Calculated properties

- CoIr2V3 in C2/m: RPA@r2SCAN (remark: doubtful: the cell and its end members may not have kept one structure) ΔE_mix vs. P4/mmm VIr and P4/mmm VCo -26.21 meV per atom